r2SCAN predicts that the (010) surface of Ru2Co2NiAl5 in Amm2 (4.1 Å film) has an electron work function of 4.64 eV.
PET-OMAD-S (machine-learned potential) predicts that the Ta$_2$Hf$_2$C$_3$ (11$\bar{2}$0) surface in R3m, #160 (d$_{slab}$ = 4.8 Å) has a γ$_{surf}$ of 3.26 J m-2.
BEEF-vdW gives Na$_{\mathrm{Ta}}$ in Pd$_2$Ta in Immm, #71 (1 out of 9) an electronic density of states near the Fermi level (within about 0.4 eV) of 0.628 states/eV per atom.
HSE06 predicts that the (010) surface of LaScC in Pmmn (9.2 Å film) has an electron work function of 2.65 eV.
HSE06 predicts that the (010) surface of CdZn3S3Te in Cm (7.9 Å film) has an IP of 6.25 eV.
HSE06 gives LiNaTe in P4/nmm, #129 a calculated E$_g$ of 3.13 eV.
HSE06 predicts that a (010) film of TiRh2 (about 8 Å thick, with Ir for the outermost Rh) has an electronic density of states near the Fermi level (within about 0.2 eV) of 0.553 states/eV per atom.
r2SCAN+SOC predicts that the Ti$_3$Nb$_2$C$_5$ (100) surface in C2/m, #12 (d$_{slab}$ = 4.4 Å) has a γ$_{surf}$ of 4.07 J m-2.
SevenNet-0 (machine-learned potential) gives the PdSrP (11$\bar{2}$0) surface in P$\bar{6}$m2, #187 (d$_{slab}$ = 6.1 Å) a γ$_{surf}$ of 0.79 J m-2.
PBEsol predicts that the TlKO (010) surface in C2/m, #12 (d$_{slab}$ = 3.6 Å) has a γ$_{surf}$ of 0.33 J m-2.
r2SCAN+rVV10 gives As$_{\mathrm{S}}$ (site 2 of 2) in a sheet of Mo$_3$S$_2$Se$_4$ (x_As = 25%) (remark: doubtful) an electron work function of 5.55 eV.
PBEsol gives the (10-11) surface of PdCu2Sn4 in R-3m (7.3 Å film) an electronic density of states near the Fermi level (within about 0.2 eV) of 0.412 states/eV per atom.
SevenNet-l3i5 (machine-learned potential) predicts that the TaSc$_6$O$_{12}$ (10$\bar{1}$1) surface in R$\bar{3}$, #148 (d$_{slab}$ = 11.8 Å) (remark: doubtful: the cells may differ in a second way, such as a distortion that only some of them made, so their differences needn't come from the stated change) has a γ$_{surf}$ of 0.99 J m-2.
r2SCAN gives Ni$_2$VTiSi$_4$ in I4/mmm, #139 an average volume per atom of 12.1 Å^3/atom.
HISS gives a slab model of the (001) surface of silver iron oxide (slab thickness of about 10 Å, surface indexed in the ordered cell) (remark: doubtful: the run may have ended in a false, metastable or unconverged electronic or spin state) a net spin moment of 0.50 μ_B/atom.
AM05 predicts that Ta$_{\mathrm{Sc}}$ in Cu$_5$Sc in F$\bar{4}$3m, #216 (1 out of 4) (remark: doubtful: it includes the strain energy of another functional's geometry) has an energy of substitution of 1.48 eV.
HSE06 gives Ir$_{\mathrm{Cr}}$ in Cr$_2$Ta in Fd$\bar{3}$m, #227 (1 out of 16) an electronic density of states near the Fermi level (within about 0.4 eV) of 0.718 states/eV per atom.
r2SCAN gives S$_{\mathrm{Te}}$ in chalcopyrite silver aluminum ditelluride (1 out of 16) a unit-cell edge length a of 6.343 angstrom, a unit cell dimension c of 11.95 angstrom, a mean dopant–neighbour distance over the 4 closest atoms of 2.464 angstrom and a volumetric strain based on volume per atom of -2.217 %.
PBEsol predicts that the Zr$_3$SiO (100) surface in Cmcm, #63 (d$_{slab}$ = 5.2 Å) has an electron work function of 3.33 eV.
r2SCAN gives VMoWSe$_6$ in Cm, #8 a net spin moment of 0.11 μ_B/atom.
SevenNet-0 (machine-learned potential) predicts that V$_{\mathrm{Pd}}^{0}$ in PdCa$_3$Ba in Pm$\bar{3}$m, #221 (40-atom supercell, referenced to the pure elements) has a ΔE$_f$ of 1.40 eV.
r2SCAN gives Li$_{\mathrm{Tl}}^{0}$ in TlLiNa$_2$Cl$_6$ in R3, #146 (40-atom supercell, referenced to the pure elements) a ΔE$_f$ of 1.11 eV.
optB88-vdW gives Sb substituting for Se (2-fold site) in PtTeSe4 in C2/m (1 in 24) an electronic density of states near the Fermi level (within about 0.4 eV) of 0.362 states/eV per atom.
r2SCAN predicts that YAc$_3$Cs$_4$Te$_8$ in C2/m, #12 has a harmonic average of the effective mass of holes over crystal directions of 0.655 m₀ and a mixing energy relative to CsAcTe$_2$ and CsYTe$_2$ in the P63/mmc structure of 12.24 meV/atom.